crystal	symmetry	system	method	remark	surface formation energy [J/m²]
hexagonal RhCu(11-20) surface	P-6m2	d_slab = 8.0 Å	SevenNet-0 (machine-learned potential)	-	1.82
C40 niobium disilicide(0001) surface	P6422	d_slab = 11.0 Å	PET-OMAD-S (machine-learned potential)	-	2.13
FeB4	Pnnm	(010) surface, 10.5 Å film	PBE	doubtful: it includes the strain energy of another functional's geometry	3.47
orthorhombic manganese phosphide(100) surface	-	d_slab = 10.4 Å	PBE	-	2.42
rock-salt lead(II) sulfide(001) surface	-	d_slab = 5.9 Å	PBE	doubtful: it includes the strain energy of another functional's geometry	0.13
tetragonal RuRh2CoAl4(110) surface	P4mm	d_slab = 4.2 Å	r²SCAN	doubtful: it includes the strain energy of another functional's geometry	2.40
tetragonal Al2Pd3(110) surface	I4/mmm	d_slab = 4.4 Å	r²SCAN	doubtful: it includes the strain energy of another functional's geometry	1.44
alpha-strontium disilicide(001) surface	-	d_slab = 9.7 Å	PBEsol	-	0.96